Simulation summary

When CdO4Zn3 (#215) (ion: O, by: vacancy, directions: 3) is calculated with HSE06 (on a learned potential's structures, which DFT didn't relax again where its forces were small, with any size correction from that potential's own relaxations, and in HSE06's lattice) (remark: here with no correction for the supercell's size), the activation energy for oxygen migration in all three dimensions by the vacancy mechanism, calculated with HSE06 is 0.80 eV. We ran r²SCAN on AlOsReSi2 (#107) and found that its bulk modulus B is 247 GPa. When CuGaTe4Zn2 (#7) is calculated with HSE06 with spin-orbit coupling, the HSE06 direct–fundamental gap difference including SOC is 0.00 eV and the SOC-induced band gap narrowing (HSE06) is 0.26 eV. When Be2F6Mg (#15) is calculated with r²SCAN+U, scaled to measurement, the E_em(Mn²⁺) from r²SCAN+U is 2.49 eV.